BaMg2Au3 [Cmcm]
functional: r²SCAN
ρλ figure of merit along the worst transport axis: 28.1 ×10⁻¹⁶ Ω m²

tetragonal Zr3Zn2 [P42/mnm]
functional: r²SCAN
ρλ figure of merit along the worst transport axis: 28.0 ×10⁻¹⁶ Ω m²
spin polarization of the current: -5 %

orthorhombic Zr3MnIr2 [Cmmm]
functional: r²SCAN
ρλ figure of merit along the worst transport axis: 12.4 ×10⁻¹⁶ Ω m²
spin polarization of the current: 26 %

Na2AgNpSe4 [P2/m]
functional: r²SCAN
ρλ figure of merit along the worst transport axis: 145 ×10⁻¹⁶ Ω m²
spin polarization of the current: 69 %

CaCuGa2Al [I-4m2]
functional: r²SCAN
ρλ figure of merit along the worst transport axis: 14.5 ×10⁻¹⁶ Ω m²

tetragonal Ta2Pd9Zn [P4/mmm]
functional: r²SCAN
ρλ figure of merit along the worst transport axis: 59.2 ×10⁻¹⁶ Ω m²

tetragonal SrYS2 [P4/mmm]
functional: r²SCAN
ρλ figure of merit along the worst transport axis: 20.4 ×10⁻¹⁶ Ω m²

orthorhombic Th2AlSi2 [Immm]
functional: r²SCAN
ρλ figure of merit along the worst transport axis: 19.3 ×10⁻¹⁶ Ω m²

orthorhombic Sr2Cu5Al5 [Amm2]
functional: r²SCAN
ρλ figure of merit along the worst transport axis: 25.8 ×10⁻¹⁶ Ω m²

monoclinic Y6SbS5 [C2/m]
functional: r²SCAN
ρλ figure of merit along the worst transport axis: 23.8 ×10⁻¹⁶ Ω m²

trigonal Nb3Cr8Al [P3m1]
functional: r²SCAN
ρλ figure of merit along the worst transport axis: 22.4 ×10⁻¹⁶ Ω m²
spin polarization of the current: -2 %

monoclinic Ca4Ni2CuC5 [C2/m]
functional: r²SCAN
ρλ figure of merit along the worst transport axis: 75.8 ×10⁻¹⁶ Ω m²